CoNiAs [Pnma]
functional: PBEsol
density of states within about 0.4 eV of the Fermi level: 0.633 states/eV per atom

Ti₆C₅O [C2/m], neutral V_Ti center (site 1 of 2), calculated in a cell of 36 atoms
functional: HISS
density of states within about 0.4 eV of the Fermi level: 0.110 states/eV per atom

ordered W₂SnTe₀.₅S₃.₅Se₂ [P1]
functional: r2SCAN+rVV10
density of states within about 0.4 eV of the Fermi level: 0.237 states/eV per atom

ditantalum silicide [I4/mcm]
functional: HSE03
density of states within about 0.4 eV of the Fermi level: 0.469 states/eV per atom

Zr₂Ti₂VN₅ [R3̄m], Sn_Zr center, 1 out of 8
functional: HSE06
remark: doubtful: the cell isn't fully relaxed
density of states within about 0.4 eV of the Fermi level: 0.276 states/eV per atom

TiSnS3Se [Imm2], As substituting for Se, 1 in 6
functional: PBEsol
density of states within about 0.4 eV of the Fermi level: 0.258 states/eV per atom

Pd₆InSb [P4/mmm], neutral In_Sb center, calculated in a cell of 32 atoms
functional: PBEsol
density of states within about 0.4 eV of the Fermi level: 0.585 states/eV per atom

ZrNi2Al5 [I4/mmm], W substituting for Zr, 1 in 5
functional: HSE06
density of states within about 0.4 eV of the Fermi level: 0.204 states/eV per atom

bcc iron [Im3̄m], Pd_Fe center, doped with 3.12% palladium
functional: r²SCAN
density of states within about 0.4 eV of the Fermi level: 0.693 states/eV per atom
spin polarisation near the Fermi level: -61.39 %
net spin moment of the cell: 83.5 μB
largest spin moment on one atom: 2.884 μB

TiNbPdZn [P4mm], neutral V_Pd center, calculated in a cell of 32 atoms
functional: r²SCAN
density of states within about 0.4 eV of the Fermi level: 0.784 states/eV per atom

ordered Hf₂NiAs₀.₂₅P₀.₇₅ [Cm]
functional: HISS
density of states within about 0.4 eV of the Fermi level: 0.391 states/eV per atom

BaZnIn₃ [I4mm]
functional: PBEsol
density of states within about 0.4 eV of the Fermi level: 0.365 states/eV per atom

La4Ni3O8 [I4/mmm], V substituting for Ni (site 1 of 2), 1 in 6
functional: HSE03
density of states within about 0.4 eV of the Fermi level: 0.059 states/eV per atom
spin polarisation near the Fermi level: 84.36 %
net spin moment of the cell: 7 μB
largest spin moment on one atom: 1.873 μB

Zr₆PtIn [Pm3̄]
functional: r2SCAN+rVV10
density of states within about 0.4 eV of the Fermi level: 0.962 states/eV per atom

PdIn [Pm-3m], Ti substituting for In, 1 in 16
functional: r²SCAN
density of states within about 0.4 eV of the Fermi level: 0.425 states/eV per atom

SnGe₁₁ [Pm], P_Ge center (site 1 of 11), 1 out of 44
functional: GFN1-xTB (tight binding)
density of states within about 0.4 eV of the Fermi level: 0.160 states/eV per atom